Calculated properties

compound  system  method  remark  result
hexafluoroacetylacetone (enol) adsorbed on hydroxylated hexagonal La2O3(0001), with 10.0 OH per nm²  not dissociated, surface concentration 0.83E14 cm-2  r²SCAN+rVV10  not checked against measurements; one of several forms of this termination; the surface is metastable, as it has a lower form; a bond of the surface opens  adsorption energy, negative when adsorption is favourable -2.03 eV
cyclic adsorbate cyclo[C(CH2)CHCHCHCH] on a Ru(0001) slab  -  rev-vdW-DF2  this method missed its lab check  surface binding energy of the adsorbate, E_b (negative if bound) -3.81 eV; energy of formation from CH4(g) and H2(g) 4.03 eV
cyclo[C(CH3)(SiCl3)CHCHCHCH] adsorbate on PtSi(011) with Si termination (axes b < a < c)  -  r²SCAN+rVV10//rev-vdW-DF2  the same calculation in rev-vdW-DF2 missed its lab check  surface binding energy of the adsorbate, E_b (negative if bound) -2.21 eV; ΔE_f [CH4(g)/SiH4(g)/HCl(g)/H2(g) reference] 2.55 eV
TiCl4 adsorption on the pristine 2×1 diamond(100) surface with symmetric dimers  not dissociated, surface concentration 0.99E14 cm-2  HSE06-D3//r²SCAN+rVV10  the same calculation in r2SCAN+rVV10 missed its lab check; partly dissociated, with a bond stretched by over 18%  adsorption energy, negative when adsorption is favourable -2.19 eV